Computed values

W (tungsten) in Im-3m, under uniaxial tension along [211], all other stress components relaxed
functional: DFT (r2SCAN)
strain energy at 1% tensile strain: 2.0 meV per atom
strain energy at 2.5% tensile strain: 12.1 meV per atom
strain energy at 5% tensile strain: 44.5 meV per atom
strain energy at 7.5% tensile strain: 92.7 meV per atom
strain energy at 10% tensile strain: 151.9 meV per atom
strain energy at 12.5% tensile strain: 218.0 meV per atom

GaAs in F-43m, in compression along [100], other stresses relaxed
functional: DFT (r2SCAN)
strain energy at 24% compressive strain: 261.1 meV per atom
strain energy at 26% compressive strain: 294.2 meV per atom
strain energy at 28% compressive strain: 327.2 meV per atom

AlN (aluminum nitride) in P63mc, ordered alloy with Ga substituting for 1 of 8 Al atoms, wurtzite, charge-neutral Al7GaN8 supercell, space group P3m1, (10-10)[-12-10] shear, other stress components relaxed
functional: DFT (r2SCAN)
E_strain at shear strain γ = 21%: 164.4 meV per atom
E_strain at shear strain γ = 24.5%: 211.2 meV per atom
E_strain at shear strain γ = 26.2%: 234.3 meV per atom
E_strain at shear strain γ = 28%: 256.9 meV per atom

GaN (gallium(III) nitride) in P63mc, ordered alloy with In substituting for 1 of 2 Ga atoms, wurtzite phase, neutral GaInN2 cell with P3m1 symmetry, In ordered in complete (0001) layers, under uniaxial tensile stress along [0001]
functional: DFT (r2SCAN)
strain energy at 1% tensile strain: 1.1 meV per atom
strain energy at 2.5% tensile strain: 7.0 meV per atom
strain energy at 5% tensile strain: 28.1 meV per atom
strain energy at 7.5% tensile strain: 62.3 meV per atom
strain energy at 10% tensile strain: 108.0 meV per atom
strain energy at 12.5% tensile strain: 162.5 meV per atom

Au in Fm-3m, in shear on (001) along [100], other stresses relaxed
functional: DFT (r2SCAN)
E_strain at shear strain γ = 7%: 4.9 meV per atom
E_strain at shear strain γ = 10.5%: 7.7 meV per atom

CeO2 (cerium(IV) oxide) in Fm-3m, fluorite structure, (111)[11-2] shear, other stress components relaxed
functional: DFT (r2SCAN)
remark: past the first instability in r2SCAN
E_strain at shear strain γ = 21%: 136.1 meV per atom
E_strain at shear strain γ = 24.5%: 177.5 meV per atom
E_strain at shear strain γ = 28%: 219.9 meV per atom
E_strain at shear strain γ = 31.5%: 259.2 meV per atom
E_strain at shear strain γ = 35%: 285.3 meV per atom

TiN in Fm-3m, in shear on (110) along [001], other stresses relaxed
functional: DFT (r2SCAN)
remark: past the first instability in r2SCAN
E_strain at shear strain γ = 31.5%: 548.1 meV per atom
E_strain at shear strain γ = 35%: 680.1 meV per atom
E_strain at shear strain γ = 38.5%: 830.0 meV per atom
E_strain at shear strain γ = 42%: 993.5 meV per atom
E_strain at shear strain γ = 45.5%: 1143.0 meV per atom

Al (aluminum) in Fm-3m, under (110)[1-10] shear, all other stress components relaxed
functional: DFT (r2SCAN)
E_strain at shear strain γ = 1.4%: 0.4 meV per atom
E_strain at shear strain γ = 3.5%: 2.3 meV per atom
E_strain at shear strain γ = 7%: 9.3 meV per atom
E_strain at shear strain γ = 10.5%: 20.7 meV per atom
E_strain at shear strain γ = 14%: 35.9 meV per atom
E_strain at shear strain γ = 17.5%: 54.7 meV per atom

WSi2 in I4/mmm, C11b structure, in shear on (110) along [1-11], other stresses relaxed
functional: DFT (r2SCAN)
E_strain at shear strain γ = 1.4%: 1.7 meV per atom
E_strain at shear strain γ = 3.5%: 10.5 meV per atom
E_strain at shear strain γ = 7%: 41.3 meV per atom
E_strain at shear strain γ = 10.5%: 90.7 meV per atom
E_strain at shear strain γ = 14%: 155.6 meV per atom
E_strain at shear strain γ = 17.5%: 232.1 meV per atom

BN (boron nitride) in P63/mmc, layered hexagonal structure, in tension along [0001], other stresses relaxed
functional: r2SCAN+rVV10
strain energy at 15% tensile strain: 12.8 meV per atom
strain energy at 17.5% tensile strain: 15.8 meV per atom
strain energy at 20% tensile strain: 18.8 meV per atom

Nb (niobium metal) in Im-3m, under (001)[100] shear, all other stress components relaxed
functional: DFT (r2SCAN)
remark: the structure may change to another form before the highest stress
E_strain at shear strain γ = 4.4%: 1.1 meV per atom
E_strain at shear strain γ = 5.2%: 1.4 meV per atom
E_strain at shear strain γ = 6.1%: 1.7 meV per atom
E_strain at shear strain γ = 7%: 2.0 meV per atom
E_strain at shear strain γ = 10.5%: 6.4 meV per atom
E_strain at shear strain γ = 14%: 17.8 meV per atom

Ta (tantalum metal) in Im-3m, under uniaxial tension along [221], all other stress components relaxed
functional: DFT (r2SCAN)
strain energy at 15% tensile strain: 166.6 meV per atom
strain energy at 17.5% tensile strain: 213.9 meV per atom
strain energy at 20% tensile strain: 266.7 meV per atom

Ge (germanium) in Fd-3m, ordered alloy with Sn substituting for 1 of 2 Ge atoms, neutral GeSn supercell, space group F-43m, (111)[11-2] shear, all other stress components relaxed
functional: DFT (r2SCAN)
E_strain at shear strain γ = 1.4%: 0.5 meV per atom
E_strain at shear strain γ = 3.5%: 3.2 meV per atom
E_strain at shear strain γ = 7%: 12.3 meV per atom
E_strain at shear strain γ = 10.5%: 26.5 meV per atom
E_strain at shear strain γ = 14%: 44.9 meV per atom
E_strain at shear strain γ = 17.5%: 66.7 meV per atom

Cu (copper) in Fm-3m, under (110)[001] shear, all other stress components relaxed
functional: DFT (r2SCAN)
E_strain at shear strain γ = 1.4%: 0.7 meV per atom
E_strain at shear strain γ = 3.5%: 4.0 meV per atom
E_strain at shear strain γ = 7%: 15.8 meV per atom
E_strain at shear strain γ = 10.5%: 35.0 meV per atom
E_strain at shear strain γ = 14%: 60.7 meV per atom
E_strain at shear strain γ = 17.5%: 91.7 meV per atom

ZnO (zinc(II) oxide) in P63mc, hexagonal wurtzite, shear plane (10-10), shear direction [0001], cell otherwise free to deform
functional: DFT (r2SCAN)
E_strain at shear strain γ = 1.4%: 0.3 meV per atom
E_strain at shear strain γ = 3.5%: 1.8 meV per atom
E_strain at shear strain γ = 7%: 7.0 meV per atom
E_strain at shear strain γ = 10.5%: 15.6 meV per atom
E_strain at shear strain γ = 14%: 27.7 meV per atom
E_strain at shear strain γ = 17.5%: 43.3 meV per atom

Ru in P63/mmc, in shear on (0001) along [1-100], other stresses relaxed
functional: DFT (r2SCAN)
E_strain at shear strain γ = 17.5%: 178.1 meV per atom

RuSi (ruthenium monosilicide) in Pm-3m, under uniaxial tension along [110], all other stress components relaxed
functional: DFT (r2SCAN)
remark: past the first instability in r2SCAN
strain energy at 22.5% tensile strain: 355.0 meV per atom
strain energy at 25% tensile strain: 412.8 meV per atom
strain energy at 27.5% tensile strain: 469.9 meV per atom
strain energy at 30% tensile strain: 525.7 meV per atom

PtAl2 in Fm-3m, fluorite-type structure, in tension along [110], other stresses relaxed
functional: DFT (r2SCAN)
remark: past the first instability in r2SCAN
strain energy at 20% tensile strain: 292.0 meV per atom
strain energy at 21.2% tensile strain: 323.0 meV per atom
strain energy at 21.9% tensile strain: 338.7 meV per atom

NiSi (nickel monosilicide) in Pnma, MnP-type cell with c > a > b, compressive load parallel to [010], lateral and shear stresses relaxed
functional: DFT (r2SCAN)
strain energy at 0.8% compressive strain: 0.2 meV per atom
strain energy at 2% compressive strain: 1.2 meV per atom
strain energy at 3% compressive strain: 2.8 meV per atom
strain energy at 4% compressive strain: 4.9 meV per atom
strain energy at 4.5% compressive strain: 6.1 meV per atom
strain energy at 5% compressive strain: 7.2 meV per atom

Ir (iridium) in Fm-3m, under uniaxial tension along [221], all other stress components relaxed
functional: DFT (r2SCAN)
strain energy at 1% tensile strain: 2.8 meV per atom
strain energy at 2.5% tensile strain: 16.5 meV per atom
strain energy at 5% tensile strain: 60.2 meV per atom

InP in F-43m, in tension along [110], other stresses relaxed
functional: DFT (r2SCAN)
strain energy at 15% tensile strain: 126.2 meV per atom
strain energy at 17.5% tensile strain: 162.7 meV per atom
strain energy at 20% tensile strain: 200.8 meV per atom
strain energy at 22.5% tensile strain: 239.8 meV per atom
strain energy at 24.1% tensile strain: 264.3 meV per atom
strain energy at 25% tensile strain: 278.4 meV per atom

CdTe (cadmium telluride) in F-43m, under uniaxial tension along [110], all other stress components relaxed
functional: DFT (r2SCAN)
strain energy at 1% tensile strain: 0.4 meV per atom
strain energy at 2.5% tensile strain: 2.6 meV per atom
strain energy at 5% tensile strain: 10.1 meV per atom
strain energy at 7.5% tensile strain: 21.8 meV per atom
strain energy at 10% tensile strain: 37.0 meV per atom
strain energy at 12.5% tensile strain: 55.0 meV per atom

SiC in P63mc, 4H polytype, in tension along [2-1-13], other stresses relaxed
functional: DFT (r2SCAN)
strain energy at 1% tensile strain: 1.6 meV per atom
strain energy at 2.5% tensile strain: 10.1 meV per atom
strain energy at 5% tensile strain: 38.8 meV per atom
strain energy at 7.5% tensile strain: 83.7 meV per atom
strain energy at 10% tensile strain: 141.8 meV per atom
strain energy at 12.5% tensile strain: 210.4 meV per atom

HfO2 (hafnium dioxide) in P21/c, shear along [100] on (011) with the remaining stresses relaxed, baddeleyite cell with a < b < c and β = 100°
functional: DFT (r2SCAN)
E_strain at shear strain γ = 1.4%: 0.8 meV per atom
E_strain at shear strain γ = 3.5%: 4.9 meV per atom
E_strain at shear strain γ = 7%: 19.0 meV per atom
E_strain at shear strain γ = 8.8%: 29.3 meV per atom
E_strain at shear strain γ = 10.5%: 41.6 meV per atom
E_strain at shear strain γ = 11.4%: 48.2 meV per atom

RuAl (ruthenium aluminide) in Pm-3m, under (110)[001] shear, all other stress components relaxed
functional: DFT (r2SCAN)
remark: run without spin, though a magnetic state lies lower at the highest stress; past the first instability in r2SCAN
E_strain at shear strain γ = 21%: 199.8 meV per atom
E_strain at shear strain γ = 24.5%: 253.0 meV per atom
E_strain at shear strain γ = 28%: 304.8 meV per atom

LiTaO3 in R3c, LiNbO3-type structure, in shear on (0001) along [-1100], other stresses relaxed
functional: DFT (r2SCAN)
remark: past the first instability in r2SCAN
E_strain at shear strain γ = 17.5%: 92.7 meV per atom
E_strain at shear strain γ = 18.4%: 100.6 meV per atom
E_strain at shear strain γ = 19.2%: 107.8 meV per atom
E_strain at shear strain γ = 21%: 122.6 meV per atom
E_strain at shear strain γ = 24.5%: 153.1 meV per atom

Si (silicon) in Fd-3m, ordered alloy with Ge substituting for 1 of 8 Si atoms, neutral Si7Ge supercell, space group P-43m, (111)[11-2] shear, all other stress components relaxed
functional: DFT (r2SCAN)
E_strain at shear strain γ = 21%: 131.1 meV per atom
E_strain at shear strain γ = 24.5%: 168.7 meV per atom
E_strain at shear strain γ = 28%: 208.1 meV per atom
E_strain at shear strain γ = 31.5%: 249.0 meV per atom
E_strain at shear strain γ = 35%: 290.6 meV per atom
E_strain at shear strain γ = 38.5%: 331.9 meV per atom

Rh in Fm-3m, in shear on (111) along [-1-12], other stresses relaxed
functional: DFT (r2SCAN)
E_strain at shear strain γ = 21%: 238.3 meV per atom
E_strain at shear strain γ = 24.5%: 299.7 meV per atom

CoSi2 (cobalt disilicide) in Fm-3m, fluorite-type structure, in uniaxial strain normal to (100), lateral lattice held
functional: DFT (r2SCAN)
remark: run without spin, though a magnetic state lies lower at the highest stress
strain energy at 1.2% tensile strain: 1.3 meV per atom
strain energy at 3% tensile strain: 8.4 meV per atom
strain energy at 6% tensile strain: 31.9 meV per atom
strain energy at 9% tensile strain: 67.6 meV per atom
strain energy at 12% tensile strain: 113.3 meV per atom
strain energy at 15% tensile strain: 167.1 meV per atom

Al2O3 in R-3c, corundum-type structure, in tension along [10-10], other stresses relaxed
functional: DFT (r2SCAN)
strain energy at 10.8% tensile strain: 102.1 meV per atom
strain energy at 12.5% tensile strain: 126.4 meV per atom

Mo in Im-3m, in tension along [221], other stresses relaxed
functional: DFT (r2SCAN)
strain energy at 1% tensile strain: 1.3 meV per atom
strain energy at 2.5% tensile strain: 8.1 meV per atom
strain energy at 5% tensile strain: 31.1 meV per atom
strain energy at 7.5% tensile strain: 66.1 meV per atom
strain energy at 10% tensile strain: 110.6 meV per atom
strain energy at 12.5% tensile strain: 161.5 meV per atom